First-principles data

NiAs-type NbS, +3% uniaxial strain along [1-100]
functional: PET-MAD-S 1.6 (machine-learned potential)
E(ε) − E(0): 6.868 meV/atom
applied uniaxial stress (σ > 0 for tension): 4.742 GPa

HgTe [F-43m], -1% biaxial strain in the (110) plane
functional: LAK
E(ε) − E(0): 1.425 meV/atom
direction-averaged in-plane stress σ_ip (positive for tension): -0.597 GPa

rock-salt RbF [Fm-3m], +2% uniaxial strain along [110]
functional: PET-OMat-S+D3(BJ) (machine-learned potential)
E(ε) − E(0): 0.844 meV/atom
applied uniaxial stress (σ > 0 for tension): 0.610 GPa

Sc6Ru4FeCo [#123], +3% uniaxial strain along [100]
functional: GGA-PBEsol
remark: doubtful
E(ε) − E(0): 7.556 meV/atom